Task: estimate the vdW-DF-C09 result for Nb3MoS8 (Pmm2) (+1% uniaxial strain along [001]) (remark: doubtful).
Answer: density of states within about 0.4 eV of the Fermi level 0.579 states/eV per atom

Q: What does r2SCAN+D3(BJ) give for monoclinic ZrBr₄ (P2/c, monoclinic) ((001) plane strained biaxially by +1.5%) (remark: doubtful: the k-points may have missed a band edge, or a crossing of bands)?
A: The mean electron mass is 3.38 m_e.

Task: estimate the PET-MAD-S 1.6+D3(BJ) (machine-learned potential) result for monoclinic YGaAlN₃ (Cm, monoclinic) (ε_[001] = +0.75%, uniaxial).
Answer: energy relative to the unstrained cell 0.494 meV/atom and uniaxial stress, positive in tension 1.602 GPa

Q: What does HSE06@PBE give for tetragonal CaH₂GeO₄ (I4̄2d, tetragonal) (9 GPa)?
A: The theoretical smallest direct gap is 6.606 eV.

Task: estimate the DFT-PBE result for cubic BaReO₃ (Pm3̄m, cubic) ((111) plane strained biaxially by +1.5%).
Answer: lattice constant a 4.070 Å, density 9.155 g/cm³, mean distance to the nearest neighbour 2.198 Å, shortest distance from Re to its first shell of neighbours 2.035 Å, longest distance from Re to its first shell of neighbours 2.035 Å and strain normal to the (111) plane -1.325 %

Q: What does rev-vdW-DF2 give for hexagonal In₂PI (P6̄m2, hexagonal) (2 GPa)?
A: The change in volume is -10.78 %.

Task: estimate the DFT-PBEsol result for CrNbO4 (Cmcm) (remark: not the ground state).
Answer: largest spin moment on one atom 2.739 μB

Q: What does DFT-PBEsol give for trigonal Mo₂Se₃Te (P3m1, trigonal)?
A: The mean electron mass is 0.55 m_e.

Task: estimate the PET-MAD-S 1.6 (machine-learned potential) result for CoCuSi4 (R-3m) (+4.5% biaxial strain in the (0001) plane).
Answer: volume 14.2 Å³/atom

Q: What does DFT (LDA) give for orthorhombic SnGe₂N₄ (Imma, orthorhombic) ((001) plane strained biaxially by +1.5%)?
A: The mean electron mass is 0.11 m_e.

Task: estimate the DFT-PBEsol result for B4 ZnO (ε_[0001] = -1.5%, uniaxial).
Answer: mean transverse strain 0.510 %

Q: What does DFT-r2SCAN give for SnTiMoTe6 (Cm)?
A: The theoretical band gap is 0.00 eV.

Q: What does SevenNet-l3i5 (machine-learned potential) give for trigonal TiMoCN (P3m1, trigonal) (ε_[0001] = +0.5%, uniaxial)?
A: The energy relative to the unstrained cell is 0.392 meV/atom and the uniaxial stress, positive in tension is 2.375 GPa.

Task: estimate the DFT-r2SCAN result for cubic CaWO₃ (Pm3̄m, cubic) (remark: without LO-TO splitting).
Answer: top optical phonon 711 cm-1

Task: estimate the DFT-r2SCAN result for tetragonal Hf₂Ti₂VN₅ (I4/mmm, tetragonal) (8 GPa).
Answer: density of states within about 0.2 eV of the Fermi level 0.448 states/eV per atom

Task: estimate the PBE0@PBE result for a nanosheet of InTe (ε_biax = +1% in plane).
Answer: ionization energy 6.06 eV